First-principles data

Calculations on hexagonal Ni3Ti (space group P63/mmc, hexagonal) with OFR2 (remark: doubtful: it includes the strain energy of another functional's geometry) yield a ΔE (vs. I4/mmm phase) of -48.85 meV per atom.

With BEEF-vdW, we obtain for ScNi2InN (space group P4/mmm) a calculated E_gap of 0.00 eV.

With r2SCAN+D3(BJ)-ATM+SOC, we obtain for cubic LiRh7 (space group Fm-3m, cubic) a formation energy of -0.06 eV atom⁻¹.

With PET-OMAD-S (machine-learned potential), we obtain for hexagonal Ge3Sc5 (space group P63/mcm, hexagonal) ((0001)-plane biaxial strain: -1.5%) a ΔE vs. the undeformed cell of 6.211 meV per atom and an average in-plane stress (tensile positive) of -3.504 GPa.

With vdW-DF-C09, we obtain for tetragonal Hf3NiRu2 (space group I4/mmm, tetragonal) (ordered I4/mmm structure with 56% unlike-atom pairs) (remark: doubtful: it includes the strain energy of another functional's geometry) a formation energy of -0.63 eV atom⁻¹.

With HSE06, we obtain for rhombohedral Cr3S8Ta (space group R-3m, rhombohedral) (all spins aligned parallel) a largest local spin magnetic moment μ_spin of 2.887 μ_B.

Calculations on cubic titanium(IV) sulfide (space group Fd-3m, cubic) (ε_[001] = -1.6%, uniaxial) with ωB97X yield a calculated lowest direct bandgap of 4.206 eV.

Calculations on Be2Zn3S4Te (space group R3m) with r2SCAN yield a strong-absorption edge at α = 10 × 10⁴ cm⁻¹ of 4.154 eV, a reflectivity R(λ = 589 nm) of 19.00 %, an index of refraction n for 589 nm light of 2.545, an extinction coefficient k at 589 nm of 0.007, an index of refraction n for 193 nm light of 2.957 and an extinction coefficient k at 193 nm of 2.134.

With LDA, we obtain for orthorhombic Ir7Nb5 (space group Pmm2, orthorhombic) ((001)-plane biaxial strain: +1.2%) an electronic DOS in a window of about ±0.4 eV centered on the Fermi energy of 0.851 states/eV per atom.

Calculations on monoclinic Co2W (space group C2/m, monoclinic) with PET-OMat-S (machine-learned potential) yield a mean atomic volume of 12.2 Å³/atom.

With r2SCAN, we obtain for tetragonal AlBa2OSr (space group P4/mmm, tetragonal) (lattice parameters set to Ba2SrInO values) an avg. NN distance rNN of 2.892 Å and a mean bond length between the Al site and its 12 nearest neighbours of 3.832 Å.

With r2SCAN, we obtain for orthorhombic Nb4Ni3Rh (space group Pmmm, orthorhombic) an electronic DOS in a window of about ±0.2 eV centered on the Fermi energy of 0.856 states/eV per atom.